Computed values

At the optB88-vdW//rev-vdW-DF2 level, the surface reaction CH2CCH(ads) + O(ads) → CHCCH(ads) + OH(ads) on Ru(10-11) (remark: the same calculation in rev-vdW-DF2 missed its lab check) shows an activation barrier from the separately adsorbed reactants of 1.49 eV.
According to harmonic transition-state theory on rev-vdW-DF2, *MoO(NH)Cl → *MoO(HCl)N on β-Mo2N(001) (Mo/N termination) (remark: this method missed its lab check on barriers) has a log10 of the forward rate constant in s⁻¹ (200 °C) of -11.7, a log10 of the forward rate constant in s⁻¹ (300 °C) of -7.2, a log10 of the forward rate constant in s⁻¹ (400 °C) of -4.0 and a log10 of the backward rate constant in s⁻¹ (300 °C) of 8.9.
According to RPBE, an O vacancy near the interface of amorphous Al2O3 on ZnO(11-20) (0.5 Å into the ZnO from interface 1, total charge 0, reaction: the O vacancy + H2 → 2 H on its cations) (remark: one path at one site in one model; the H2 is bound to the site; not checked against measurements) has an energy of the initial state relative to the neutral site alone and H2 in the gas of 1.18 eV, an energy of the transition state relative to the neutral site alone and H2 in the gas of 1.99 eV and an energy of the final state relative to the neutral site alone and H2 in the gas of 0.61 eV.
According to DFT (PBEsol), monoclinic (P21/c) HfO2 with Gd on 3.12% of cation sites and F on 1.56% of anion sites (zero external stress, random alloy modelled by one Hf31GdO63F SQS) has a mean static permittivity (at fixed strain) of 18.1, a lowest principal static permittivity (at fixed strain) of 14.9, a middle principal static permittivity (at fixed strain) of 18.8 and a highest principal static permittivity (at fixed strain) of 20.6.
At the DFT (PBEsol) level, 5-atom Sb cluster on H-passivated Si(111) with one H per surface Si atom (lowest-energy structure found, unreacted with the surface) (remark: the same calculation in r2SCAN+rVV10 missed its lab check; rests on an intact structure that is metastable against reacting with the surface) shows a binding energy per atom against isolated adatoms (positive if bound) of 2.37 eV, an energy to detach one atom as an isolated adatom of 1.76 eV, a binding energy per atom against free atoms (positive if bound) of 2.51 eV and an energy to split into adsorbed clusters of 3 and 2 atoms of 2.55 eV.
According to transition-state theory on ωB97M-V//r2SCAN+rVV10, the reaction [C5H9O2]* + Hf(NMe2)4 → NMe2* + [C5H9O2]Hf(NMe2)3* (Hf(NMe2)4 = tetrakis(dimethylamido)hafnium) at a full inhibitor layer of pivalic acid (bound by tBuCOOH + OH* → C5H9O2* + H2O; 3.3 per nm²), less one molecule per cell, on a-HfO2 slab with 6.7 surface OH per nm² (surface cell area 1.19 nm², p = 10 Pa) (remark: not checked against measurements; from a constrained structure, not a true saddle; one patch of a glass that a learned potential made; with estimated vibrations) has a log10 of the rate constant of the reaction from the adsorbed state in s⁻¹ (250 °C) of 0.8.
According to rev-vdW-DF2, W((CH3)3CN)2(N(CH3)2)2 adsorbed on W(110) has a shortest bond from adsorbate W to surface W of 2.67 Å, a shortest bond from adsorbate N to surface W of 1.98 Å, a longest C-C bond length within the adsorbate of 1.54 Å, a longest W-N bond length within the adsorbate of 2.47 Å and a longest C-N bond length within the adsorbate of 1.49 Å.
At the HSE06 hybrid DFT level, TiSb2 (titanium diantimonide) (No. 140) (r2SCAN-optimized geometry) shows a mean Fermi velocity of 4.87 ×10⁵ m/s.